With HSE06 hybrid DFT, we obtain for a neutral vacant Au site (5-fold site) in Ca3Au4Zn7 (P-1) (28-atom cell) a density of states within about 0.4 eV of the Fermi level of 0.351 states/eV per atom. With r²SCAN+rVV10, we obtain for a 2D form of WSnS2Se2 (Cm) (3 layers) a mean distance to the nearest neighbour of 2.486 Å, a height between the outermost atoms of 15.57 Å and a mean spacing of the layers of 6.167 Å. Calculations on a Bi-on-Nb substitution in NbTe4 (C2/c) (1 in 6) with DFT (PBEsol) yield a lattice constant a of 9.188 Å, a lattice constant b of 9.217 Å, a lattice constant c of 6.974 Å, a mean distance from the doped site to its 8 nearest neighbours of 3.133 Å and a change in volume per atom of 3.083 %. Calculations on Y2Rh3PdIn2 (P3m1) with r²SCAN+SOC yield a density of states within about 0.4 eV of the Fermi level of 0.582 states/eV per atom.